Simulation summary

PBEsol gives TaW4 [R-3m] (+1% biaxial strain in the (11-20) plane) a minimum optical phonon frequency ω_min at the Γ point (imaginary modes negative) of 160.2 cm^-1.
HSE06 gives MnTa2 [I4/mcm] a magnetic moment of 0.55 μB per atom.
HSE06 gives PtZr2H2 [I4/mmm] (remark: without LO-TO splitting) a top zone-centre optical mode of 1157 cm^-1.
PBEsol gives ZnMnNiY [R3m] a magnetic moment of 0.77 μB per atom.
HSEsol gives TaTiSi2C4 [P3m1] a volume of 11.8 Å³/atom.
optB88-vdW predicts that Ti2MoC [C2/m] (on the lattice of Ti2NbC) has a density of states N(E) averaged over approximately E_F ± 0.2 eV of 1.015 states/eV per atom and a mean Fermi speed of 2.722 10⁵ m/s.
HSE06 predicts that Al2SSe2 [Cc] has a computed E_g of 3.69 eV.
MN15 gives Cd4S3Se [R3m] a computed E_g of 2.86 eV.
M08-SO gives MgSrSeTe [R3m] a computed E_g of 4.36 eV.
MS0 gives Sc6Mg2O [Fm-3m] a formation energy of -0.67 eV/atom.
LDA gives gallium arsenate [I41/amd] (remark: doubtful: it includes the strain energy of another functional's geometry) a formation energy of -1.64 eV/atom. In experiments on GaAsO4 (P3121), the formation enthalpy is -240.6 kcal/mol, or -1.739 eV/atom (298 K).
PBEsol predicts that Pd4NbTa [Pmmm] has a volume of 15.3 Å³/atom.